Calculated properties

* CuMnAs (P4/nmm, #129): PBEsol+DMFT (remark: not the ground state) calculated band gap 0.00 eV
* AsAt₃ (R3̄, #148), at a pressure of 1.5 GPa: r²SCAN+rVV10 calculated band gap 1.54 eV